Simulation summary

LDA run on tetragonal MgO2Pb (space group P4mm), atomically thin sheet, 1L (remark: doubtful) finished: E_vac − E_CBM = 2.43 eV
r2SCAN run on wurtzite BeO (space group P6_3mc), (10-10)-oriented surface, 18.7 Å thick film finished: E_vac − E_CBM = 0.92 eV; vs experimental value: BeO (P63mc): electron affinity = 1.5 eV
r2SCAN run on monoclinic Li2ZrO3 (space group C2/c), (010) surface, 9.1 Å film finished: E_vac − E_CBM = 2.15 eV
LDA run on rhombohedral CrSiTe3 (space group R-3), atomically thin sheet, 1L finished: E_vac − E_CBM = 4.73 eV
r2SCAN run on wurtzite MgTe (space group P6_3mc), (11-20)-oriented surface, 11.4 Å thick film finished: E_vac − E_CBM = 2.86 eV
PBEsol run on wurtzite SeZn (space group P6_3mc), (10-10)-oriented surface, 6.9 Å thick film finished: E_vac − E_CBM = 3.83 eV; vs experimental value: SeZn (F-43m): electron affinity = 4.09 eV (approximate value)
PBE run on orthorhombic HgMn2S3 (space group Imm2), (100)-oriented surface, 8.1 Å thick film finished: E_vac − E_CBM = 4.54 eV
PBEsol run on rhombohedral BiGeS4Sb (space group R3m), atomically thin sheet, N = 2 layers (remark: doubtful) finished: E_vac − E_CBM = 5.10 eV
PBE+D3(BJ) run on 4H-CSi (space group P6_3mc), (10-10)-oriented surface, 8.0 Å film with H-terminated surfaces finished: E_vac − E_CBM = 2.28 eV
PBEsol run on rocksalt FRb (space group Fm-3m), (001)-oriented surface, 8.6 Å thick film finished: E_vac − E_CBM = 0.79 eV
HSE06@PBE run on monoclinic Al3As6Ga2In (space group Cm), (010)-oriented surface, 12.2 Å thick film finished: E_vac − E_CBM = 3.97 eV
PBEsol run on hexagonal-diamond Ge, (10-10)-oriented surface, 10.4 Å film with H-terminated surfaces finished: E_vac − E_CBM = 3.64 eV
AM05 run on chalcopyrite MgN2Si, (110)-oriented surface, 8.1 Å thick film (remark: doubtful) finished: E_vac − E_CBM = 3.38 eV
r2SCAN run on wurtzite AlN, (10-10)-oriented surface, 10.8 Å thick film finished: E_vac − E_CBM = 2.70 eV; vs experimental value: AlN (P63mc): electron affinity = 1.9 eV
HSE06@PBE run on orthorhombic AsGa3P2 (space group Imm2), (010)-oriented surface, 17.5 Å thick film finished: E_vac − E_CBM = 4.01 eV
r2SCAN run on Bi3SSb3Se3Te5, atomically thin sheet (remark: doubtful) finished: E_vac − E_CBM = 4.20 eV